Calculated properties

crystal, symmetry, system, method, mean atomic volume [Å^3/atom]
LaScHf₂O₇, C2, +0.8% [010] uniaxial strain, GGA-PBEsol, 15.6